Calculated properties

compound & symmetry & system & theory & remark & result \\
\hline
SiC & P6₃mc & cleavage along the (0001) plane, 4H polytype, cleaved between atomic layers 1.89 Å apart, giving one Si-terminated and one C-terminated surface & r²SCAN & - & max. atomic magnetic moment (rigid opening displacement δ = 1.4 Å) 0.29 μB; max. atomic magnetic moment (rigid opening displacement δ = 1.9 Å) 0.40 μB; max. atomic magnetic moment (rigid opening displacement δ = 2.6 Å) 0.44 μB; max. atomic magnetic moment (rigid opening displacement δ = 3.6 Å) 0.45 μB \\
Co & P6₃/mmc & decohesion at a (0001) layer of zinc atoms substituting for cobalt, Γ_Zn = 4.78 nm⁻² (1 per 4 primitive 2D cells), cell charge q = 0, cleaved between atomic planes spaced by 1.98 Å & PBEsol & - & max. atomic magnetic moment (rigid opening displacement δ = 2.2 Å) 1.76 μB; max. atomic magnetic moment (rigid cleavage, fully separated) 1.76 μB \\
Mo & Im3̄m & unsupported nanowire of diameter 0.75 nm with its axis along [100], made, 9-atom repeat unit & r²SCAN & magnetic here, unlike the bulk, perhaps spuriously; functionals differ widely on its moments; another spin state competes & highest atom-resolved magnetic moment 0.46 μB; lowest site magnetic moment (largest moment taken as positive) -0.28 μB; signed sum of atomic magnetic moments in the 9-atom cell 0.89 μB \\
CoSi & P2₁3 & isolated 0.51 nm thick (111) slab, 8-atomic-layer slab, asymmetrically terminated, top ending in Co and truncated 0.71 Å above the next Si layer & RPBE on rescaled r²SCAN geometries & a lower magnetic state may have been missed; functionals differ widely on its moments & highest atom-resolved magnetic moment 0.84 μB; lowest site magnetic moment (largest moment taken as positive) -0.23 μB; signed sum of atomic magnetic moments in the 16-atom cell 4.79 μB \\
TiSi2 & Fddd & free-standing 0.95 nm diameter [100] nanowire, with a the shortest axis and c the longest, 24 atoms per repeat, as Ti8Si16 & r²SCAN & partly reconstructed from the ideal cut; magnetic here, unlike the bulk, perhaps spuriously; functionals differ widely on its moments; its moments gain little, and may vanish with more k-points & highest atom-resolved magnetic moment 0.42 μB; lowest site magnetic moment (largest moment taken as positive) -0.09 μB; signed sum of atomic magnetic moments in the 24-atom cell 0.62 μB \\
TiAl & P4/mmm & isolated 0.46 nm thick (111) slab, hkl in the 4-atom cell basis, number of atomic layers = 2 & RPBE on rescaled r²SCAN geometries & a lower magnetic state may have been missed & highest atom-resolved magnetic moment 0.95 μB; lowest site magnetic moment (largest moment taken as positive) 0.00 μB; signed sum of atomic magnetic moments in the 4-atom cell 1.90 μB \\
MoSi2 & I4/mmm & free-standing 0.95 nm diameter [110] nanowire, 24 atoms per repeat, as Mo8Si16 & r²SCAN & partly reconstructed from the ideal cut; magnetic here, unlike the bulk, perhaps spuriously; functionals differ widely on its moments; another spin state competes & highest atom-resolved magnetic moment 0.12 μB; lowest site magnetic moment (largest moment taken as positive) 0.00 μB; signed sum of atomic magnetic moments in the 24-atom cell 0.66 μB \\
Ir & Fm3̄m & unsupported nanowire of diameter 0.45 nm with its axis along [110], made, 3-atom repeat unit & PBEsol on rescaled r²SCAN geometries & the relaxation wasn't fully converged; functionals differ widely on its moments & highest atom-resolved magnetic moment 0.11 μB; lowest site magnetic moment (largest moment taken as positive) 0.10 μB; signed sum of atomic magnetic moments in the 3-atom cell 0.32 μB \\
W & Im3̄m & isolated 0.63 nm thick (100) slab, number of atomic layers N = 4 & PBEsol on rescaled r²SCAN geometries & functionals differ widely on its moments & highest atom-resolved magnetic moment 0.00 μB \\
Nb & Im3̄m & unsupported nanowire of diameter 0.83 nm with its axis along [110], made, 14-atom repeat unit & PBEsol on rescaled r²SCAN geometries & functionals differ widely on its moments & highest atom-resolved magnetic moment 0.08 μB; lowest site magnetic moment (largest moment taken as positive) -0.02 μB; signed sum of atomic magnetic moments in the 14-atom cell 0.38 μB \\
TiN & Fm-3m & free-standing 0.21 nm thick (100) film, 1 atomic layer & RPBE on rescaled r²SCAN geometries & - & highest atom-resolved magnetic moment 0.73 μB; lowest site magnetic moment (largest moment taken as positive) -0.08 μB; signed sum of atomic magnetic moments in the 2-atom cell 0.65 μB \\
IrSi & Pnma & unsupported nanowire of diameter 0.62 nm with its axis along [100], made, 12 atoms/cell, cell formula Ir₆Si₆ & r²SCAN & magnetic here, unlike the bulk, perhaps spuriously; functionals differ widely on its moments & highest atom-resolved magnetic moment 0.51 μB; lowest site magnetic moment (largest moment taken as positive) -0.01 μB; signed sum of atomic magnetic moments in the 12-atom cell 1.03 μB \\
Rh & Fm3̄m & isolated 0.19 nm thick (100) slab, 1-atom-thick layer & RPBE on rescaled r²SCAN geometries & - & highest atom-resolved magnetic moment 1.42 μB; signed sum of atomic magnetic moments in the 1-atom cell 1.42 μB \\
RuAl & Pm-3m & free-standing 1.33 nm diameter [111] nanowire, 54 atoms per repeat, as Al27Ru27 & PBEsol on rescaled r²SCAN geometries & functionals differ widely on its moments & highest atom-resolved magnetic moment 0.00 μB \\
TaN & P6̄m2 & unsupported nanowire of diameter 0.99 nm with its axis along [101̄0], made, 36 atoms/cell, cell formula Ta₁₈N₁₈ & r²SCAN & magnetic here, unlike the bulk, perhaps spuriously & highest atom-resolved magnetic moment 0.45 μB; lowest site magnetic moment (largest moment taken as positive) -0.23 μB; signed sum of atomic magnetic moments in the 36-atom cell 0.05 μB \\
Pt & Fm3̄m & unsupported nanowire of diameter 0.44 nm with its axis along [100], made, 4-atom repeat unit & r²SCAN on rescaled PBEsol geometries & - & highest atom-resolved magnetic moment 0.46 μB; signed sum of atomic magnetic moments in the 4-atom cell 1.84 μB \\